1. amorphous InGaZnO4 of low density (4.75 g/cm³), In atom (bonded to 6 O; 2.53 Å from the defect) at interstitial H (charge -1; as a hydroxyl; nearest metals Zn at 2.4 Å, In at 2.5 Å, Zn at 2.5 Å, Zn at 2.9 Å and Ga at 3.1 Å): HSE06 on r²SCAN geometries (remark: such values missed their lab check, which had only other elements; a learned potential made the glass; metals trap two of the electrons, and in HSE06 such forms are almost never as stable as charge +1) ¹¹⁵In quadrupolar coupling constant C_Q -121 MHz